SrCaBiBr [R3m]
functional: DFT-r2SCAN
volume: 35.6 Å³/atom